Er-doped monoclinic HfO₂ (P21/c) with Er on 6.25% of cation sites and charge-compensating vacancies on 1.56% of O sites, epitaxially strained to the (001) plane of the polar phase at 0% biaxial strain, in its own lowest-energy orientation, single Hf₃₀Er₂O₆₃ SQS by r2SCAN+rVV10 => effective coordination number of Er 6.8, d_mean(Er), bond length 2.252 Å, effective coordination number of Hf 6.6, d_mean(Hf), bond length 2.121 Å, effective coordination number of O 3.4, d_mean(O), bond length 2.127 Å